Calculated properties

| crystal | theory | remark | dissociation energy at 0 K [eV] |
|---|---|---|---|
| gas-phase dissociation Sc(NEtMe)2(OH)⁺ (rearranged) → Sc(NEtMe)2 + OH⁺ | ωB97M-V//ωB97X-D3(BJ) | not checked against measurements | 11.74 |